DFT results

r²SCAN+rVV10//rev-vdW-DF2 gives the reaction Al(CH3CH(CH2)CH3)3Br* → Al(CH3CH(CH2)CH3)3* + Br* on Al-terminated D023-ZrAl3(110) (remark: the same calculation in rev-vdW-DF2 missed its lab check; no saddle was found on the path; a reactant or product has no intact minimum) an energy of the highest point on the proposed path relative to the adsorbed reactant of 0.27 eV.
optB88-vdW//rev-vdW-DF2 gives bond scission in adsorbed SiClI yielding SiI* + Cl* on the Si/Ti-terminated (131) plane of the C54 polymorph of TiSi₂ (Miller indices for a < b < c) (remark: the same calculation in rev-vdW-DF2 missed its lab check; no saddle was found on the path) an energy of the highest point on the proposed path relative to the adsorbed reactant of 0.00 eV.
optB88-vdW//rev-vdW-DF2 predicts that the reaction Cu(P(CH3)3)(acac)* → Cu(P(CH3)3)* + acac* on Al-terminated θ-CuAl2(001) precovered with 2.7 CH3CH(CH2)CH3 per nm² (1.83 nm² cell, acac: acetylacetonate) (remark: the same calculation in rev-vdW-DF2 missed its lab check on clean surfaces' barriers; the surface itself rearranges; a bond is so stretched that an adsorbate may be little more than its pieces; the layer rearranges into a higher form than its reference, and a lower one may exist; an adsorbed state may be short-lived; it may split as it lands; the search may have missed a lower arrangement of the layer; no saddle, as the path falls straight to the products) has an energy of the highest point on the proposed path relative to the adsorbed reactant of 0.08 eV.
optB88-vdW//rev-vdW-DF2 predicts that Ir(cod)* ⟶ Ir* + cod* over iridium(100) (cod: 1,5-cyclooctadiene) (remark: the same calculation in rev-vdW-DF2 missed its lab check; a much lower path may exist; no saddle was found on the path) has an energy of the highest point on the proposed path relative to the adsorbed reactant of 1.33 eV.
RPBE//rev-vdW-DF2 gives the reaction Ru(tmm)(CO)* → Ru(CO)* + tmm* on Al/Ru-terminated RuAl(110) (tmm: trimethylenemethane) (remark: no saddle, and the path may rise further) an energy of the highest point on the proposed path relative to the adsorbed reactant of 0.76 eV.
RPBE//rev-vdW-DF2 predicts that formation of cyclo[C(CH₃)(NCH₃)N(CH₃)Si]* and H* from cyclo[C(CH₃)(NCH₃)N(CH₃)SiH]* on the Ni(111) facet (remark: no saddle was found on the path) has an energy of the highest point on the proposed path relative to the adsorbed reactant of 0.00 eV.
rev-vdW-DF2 gives dissociation of adsorbed SiH₃CH₃ into adsorbed SiH₂CH₃ and adsorbed H on Ni-terminated δ-Ni₂Si(100), axes ordered b < a < c, at a CO precoverage of 5.7 nm⁻² (slab area 1.05 × 10⁻¹⁴ cm² per cell) (remark: this method missed its lab check on clean surfaces' barriers; the layer rearranges into a higher form than its reference, and a lower one may exist; no saddle was found on the path) an energy of the highest point on the proposed path relative to the adsorbed reactant of 0.05 eV, a highest energy on the proposed pathway, referenced to products adsorbed on separate slabs of 0.01 eV, an E_max(proposed path) − E(gas-phase reactant) of -1.33 eV and an E_max(covered) − E_max(clean) along the proposed path, each referenced to the gas of 0.28 eV.
optB88-vdW//rev-vdW-DF2 gives SiH₃N(CH₃)₂(ads) → SiH₂N(CH₃)₂(ads) + H(ads) on Si-terminated TaSi₂(10-12), N(CH₃)₂-precovered at 3.9 nm⁻² (slab area 1.53 × 10⁻¹⁴ cm² per cell) (remark: the same calculation in rev-vdW-DF2 missed its lab check on clean surfaces' barriers; an adsorbed state may be short-lived; it may split as it lands; the layer rearranges into a higher form than its reference, and a lower one may exist; no saddle, as the path falls straight to the products) an energy of the highest point on the proposed path relative to the adsorbed reactant of 0.21 eV.